Compound; Case; Method; Remark; Energy of the equally strained parent crystal relative to the unstrained bulk monoclinic (P21/c) phase [meV per cation]
T-phase (P42/nmc) HfO2 (100) film with 8 layers of metal ions and vacuum on both sides; planes indexed in a 3.6 × 3.6 × 5.2 Å lattice, strained by -3% along both in-plane axes, bare surfaces; HSE06 on r²SCAN+rVV10 geometries; not checked against measurements; 225.7
T-phase (P42/nmc) ZrO2 (101) film with 5 layers of metal ions and vacuum on both sides; planes indexed in a 3.6 × 3.6 × 5.2 Å lattice, strained by +1.5% along both in-plane axes, bare surfaces; r²SCAN on r²SCAN+rVV10 geometries; not checked against measurements; 86.3
T-phase (P42/nmc) Hf0.5Zr0.5O2 (100) film with 8 layers of metal ions and vacuum on both sides; +3% equibiaxial strain, adsorbate-free, plane-by-plane Hf/Zr alternation, hkl relative to a 3.6 × 3.6 × 5.2 Å cell; PBEsol on r²SCAN+rVV10 geometries; not checked against measurements; 155.0